Simulation summary

Al$_{0.125}$In$_{0.875}$As/In$_{0.4375}$Al$_{0.1875}$Ga$_{0.375}$As heterojunction, strained to In$_{0.75}$Al$_{0.25}$As (001)
functional: HSE06+SOC
E$_{c}$(In0.4375Al0.1875Ga0.375As) - E$_{c}$(Al0.125In0.875As): 0.153 eV
E$_{v}$(Al0.125In0.875As) - E$_{v}$(In0.4375Al0.1875Ga0.375As): -0.0154 eV
calculated E$_{g}$(Al0.125In0.875As): 0.581 eV
calculated E$_{g}$(In$_{0.4375}$Al$_{0.1875}$Ga$_{0.375}$As): 0.719 eV